Relaxed structures from a DFT study of the recoil ejection of AlCl2 from the surface of initially bare Al(110), then modified (added Cl: 8.9 per nm²)

They can include metastable forms, forms that only their symmetry keeps from distorting, and reference structures, such as a clean host or a free molecule. Many lattices were held, and may come from another functional. Learned potentials proposed many of the starting structures, and made any amorphous part.

A slab (64 Al and 8 Cl atoms), relaxed in r2SCAN with the first 24 atoms held:
72
Lattice="11.281 0 0 0 7.9769 0 0 0 28.5" pbc="T T F"
Al 1.41 1.994 2
Al 4.23 1.994 2
Al 7.051 1.994 2
Al 9.871 1.994 2
Al 1.41 5.983 2
Al 4.23 5.983 2
Al 7.051 5.983 2
Al 9.871 5.983 2
Al 0 0 3.41
Al 2.82 0 3.41
Al 5.641 0 3.41
Al 8.461 0 3.41
Al 0 3.988 3.41
Al 2.82 3.988 3.41
Al 5.641 3.988 3.41
Al 8.461 3.988 3.41
Al 1.41 1.994 4.82
Al 4.23 1.994 4.82
Al 7.051 1.994 4.82
Al 9.871 1.994 4.82
Al 1.41 5.983 4.82
Al 4.23 5.983 4.82
Al 7.051 5.983 4.82
Al 9.871 5.983 4.82
Al 11.275 0 6.244
Al 2.82 3.99 6.236
Al 5.644 3.989 6.245
Al 2.821 7.976 6.222
Al 5.645 0.002 6.258
Al 8.455 0.001 6.256
Al 8.458 3.987 6.27
Al 11.276 3.986 6.267
Al 1.41 2.006 7.713
Al 4.231 1.992 7.709
Al 7.056 2.023 7.748
Al 9.862 2.033 7.727
Al 9.858 5.943 7.713
Al 1.409 5.97 7.716
Al 4.232 5.99 7.708
Al 7.058 5.958 7.751
Al 0.007 0.003 9.071
Al 8.478 0.005 9.108
Al 2.823 3.993 9.093
Al 5.647 3.987 9.127
Al 2.817 7.972 9.103
Al 5.631 7.974 9.135
Al 11.259 3.995 9.215
Al 8.481 3.987 9.282
Al 1.419 2.025 10.55
Al 4.241 2.026 10.625
Al 7.037 1.982 10.622
Al 9.9 2.005 10.618
Al 4.234 5.943 10.633
Al 1.405 5.963 10.586
Al 7.039 5.978 10.617
Al 9.917 6.025 10.559
Al 2.82 0.002 11.786
Al 0.072 0.047 11.917
Al 2.828 3.982 11.931
Al 5.633 3.983 11.944
Al 8.529 7.961 11.871
Al 5.58 7.968 11.961
Cl 9.927 3.562 13.166
Cl 2.265 3.951 13.981
Cl 6.096 3.961 14.013
Cl 5.668 7.853 14.316
Cl 0.137 0.593 14.391
Al 7.929 7.717 14.352
Al 10.321 2.425 14.924
Cl 8.331 1.636 15.59
Cl 8.555 6.159 15.608
Cl 11.129 3.371 16.583
